First-principles data

ordered ZnSb0.5As0.5 [P212121, orthorhombic] by r²SCAN+rVV10 → magnetic moment per atom 0.0 μB/atom
Hf1 P2 Se7 [C2/m, monoclinic] by r²SCAN+rVV10 → magnetic moment per atom 0.0 μB/atom
As1 B1 Mn6 Nb6 Si4 [P-62m, hexagonal] by r2SCAN meta-GGA → magnetic moment per atom 0.0 μB/atom
F4 Li1 Mn1 [P21/c, monoclinic] by HSE06 hybrid DFT → magnetic moment per atom 0.0 μB/atom
Au1 Nb1 Se4 [P2/m, monoclinic] by r²SCAN+rVV10 → magnetic moment per atom 0.0 μB/atom
Cs3 Sb1 Te4 [I-43m, cubic] by r²SCAN+rVV10 → magnetic moment per atom 0.0 μB/atom
Al4 O5 [P-3, trigonal] by r2SCAN meta-GGA → magnetic moment per atom 0.0 μB/atom
LiBC [I41md] by r2SCAN meta-GGA → magnetic moment per atom 0.0 μB/atom